We ran r²SCAN on monoclinic scandium oxyfluoride and found that its polaronic electron mass is 15 m_e.

We ran r²SCAN on Bi2TeO6 [P21/c] and found that its polaronic electron mass is 3.0 m_e.

We ran r²SCAN+rVV10 and r²SCAN on monoclinic C6H6CaCl2N2O [Pc, No. 7] and found that its polaronic electron mass is 11 m_e.

We ran r²SCAN on Sn5O2(PO4)2 [P-1] and found that its polaronic electron mass is 2.8 m_e.

When SrCaTi2Ge2O10 [P21] is calculated with r²SCAN, the polaronic electron mass is 3.5 m_e.

When pyrochlore Y2Ti2O7 [Fd-3m] is calculated with r²SCAN, the polaronic electron mass is 2.3 m_e.

We ran r²SCAN on triclinic BaGa2GeS6 (BGGS) [P1, No. 1] and found that its polaronic electron mass is 3.2 m_e.

We ran r²SCAN on monoclinic Nb3O7F [Cm, No. 8] and found that its polaronic electron mass is 1.9 m_e.

When rhombohedral Ba9Sc2Si6O24 [R-3, No. 148] is calculated with r²SCAN, the polaronic electron mass is 7.5 m_e.

When monoclinic BaSiSe3 [C2/m, No. 12] is calculated with r²SCAN+rVV10 and r²SCAN, the polaronic electron mass is 2.1 m_e.

When MgSeO3·2H2O [P21/c] is calculated with r²SCAN, the polaronic electron mass is 7.8 m_e.

We ran r²SCAN on cubic Li2MgSi [P-43m, No. 215] and found that its polaronic electron mass is 0.59 m_e.

When monoclinic Li5ReO6 [C2/m, No. 12] is calculated with r²SCAN, the polaronic electron mass is 4.4 m_e.

When hexagonal Ba2Ag2AsP [P-6m2, No. 187] is calculated with r²SCAN+rVV10 and r²SCAN, the polaronic electron mass is 0.61 m_e.

We ran r²SCAN on rhombohedral BaHf(BO3)2 [R-3, No. 148] and found that its polaronic electron mass is 4.6 m_e.

When Sr3Ta2O8 [C2/c] is calculated with r²SCAN, the polaronic electron mass is 9.7 m_e.

When hexagonal Nd(ClO4)3 (neodymium perchlorate) [P6_3/m, No. 176] is calculated with r²SCAN, the polaronic electron mass is 4.8 m_e.

When Na2Mg2FeH8 [Pbam] is calculated with r²SCAN, the polaronic electron mass is 2.6 m_e.

When rhombohedral TiNb3O6 [R-3, No. 148] is calculated with r²SCAN+U, the polaronic electron mass is 5.7 m_e.

When monoclinic SrNb2O6 (strontium metaniobate) [P2_1/c, No. 14] is calculated with r²SCAN, the polaronic electron mass is 5.7 m_e.

When wolframite-type magnesium molybdate is calculated with r²SCAN, the polaronic electron mass is 4.5 m_e.

We ran r²SCAN+rVV10 and r²SCAN on hexagonal Sr5As3H [P6_3/mcm, No. 193] and found that its polaronic electron mass is 1.3 m_e.

We ran r²SCAN on orthorhombic RhVO4 (rhodium vanadate) [Cmcm, No. 63] and found that its polaronic electron mass is 2.0 m_e and its m* (hole polaron) is 2.2 m_e.

We ran r²SCAN+rVV10 and r²SCAN on orthorhombic Cs5SiP3 [Pnma, No. 62] and found that its polaronic electron mass is 3.3 m_e.